Calculated properties

Formula  Space group  System  Theory  Remark  Result
Ga4Mn2Sc  I4/mmm  point defect Hf_Sc, 1 out of 4  GGA-PBEsol  -  DOS within ~0.4 eV of EF 0.583 states/eV per atom; electron spin polarization in an energy window around EF 6.85 %; total spin moment ms of the cell 14.83 μB; highest spin moment of any atom 2.108 μB
SrHgSn  Cmc21  neutral Hg vacancy, 24-atom cell  HSE  -  DOS within ~0.4 eV of EF 0.257 states/eV per atom
Pd2CuBaO4  Ama2  -  GGA-PBEsol  -  DOS within ~0.4 eV of EF 0.494 states/eV per atom; excess enthalpy over a mechanical mixture of Pm-3n BaCu3O4 and Pm-3n BaPd3O4 -14.74 meV/atom
AuCu3  I4/mmm  Li substituting for Cu (site 1 of 2), 1 in 24  r²SCAN  -  DOS within ~0.4 eV of EF 0.284 states/eV per atom
BaRh2B2  I4/mmm  neutral B interstitial, 25-atom cell  HSE  -  DOS within ~0.4 eV of EF 0.257 states/eV per atom
YbCr4Al8  I4/mmm  Co substituting for Cr, 12.5% Co  PBEsol+SOC  doubtful; 4f moments left out  DOS within ~0.4 eV of EF 0.694 states/eV per atom; total spin moment ms of the cell 5.495 μB; highest spin moment of any atom 1.765 μB; maximum absolute site-resolved orbital moment m_orb 0.028 μB
Mo4HfSc  F-43m  point defect Ta_Mo, 1 out of 16  BEEF-vdW  -  DOS within ~0.4 eV of EF 0.905 states/eV per atom
ordered Hf0.5Ti1.5C  P-3m1  point defect Mn_Hf, 16.7% Mn doping  r²SCAN  -  DOS within ~0.4 eV of EF 0.716 states/eV per atom; electron spin polarization in an energy window around EF -0.34 %; total spin moment ms of the cell 3.455 μB; highest spin moment of any atom 2.791 μB
Al3Zn4AgY2  C222  point defect Co_Zn (site 2 of 3), 1 out of 12  BEEF-vdW  -  DOS within ~0.4 eV of EF 0.497 states/eV per atom
ordered ZrCuSiAs0.5P0.5  P4mm  point defect Pt_Cu, 1 out of 8  HSE  -  DOS within ~0.4 eV of EF 0.127 states/eV per atom
In9Mg2Sr  P4/mmm  neutral point defect Sr_Mg, 24-atom supercell  r²SCAN  -  DOS within ~0.4 eV of EF 0.414 states/eV per atom
Ta2Al  I41/amd  neutral Ta vacancy (next to 4 Al and 8 Ta), 24-atom cell  r2SCAN+SOC  -  DOS within ~0.4 eV of EF 0.552 states/eV per atom